First-principles data

RuO<sub>4</sub> adsorbed on the Ru(0001) surface precovered with 5.9 × 10^14 NH/cm², lateral cell area: 1.02 nm²
functional: rev-vdW-DF2
remark: this method missed its lab check on clean surfaces; an adsorbed state may be short-lived; it may split as it lands; a ligand has nearly left the adsorbed molecule
coverage-induced change in adsorption energy from the clean surface (positive if weaker): 0.63 eV